U4C3As2 (C2/m); r2SCAN; density ρ: 11.24 g/cc; formation energy ΔEcp relative to the most competing phases: 58 meV per atom; E_coh: 6.23 eV/atom; D(EF): 0.28 per eV per atom